Formula & Functional & Smallest bond length between Si of the adsorbate and Mo of the surface [angstrom] & Smallest bond length between H of the adsorbate and Mo of the surface [angstrom] & Intra-adsorbate F–Si bond length [angstrom] & Intra-adsorbate Si–H bond length [angstrom] \\
\hline
adsorbed SiHF on Mo(110) & rev-vdW-DF2 & 2.45 & 1.83 & 1.61 & 1.71 \\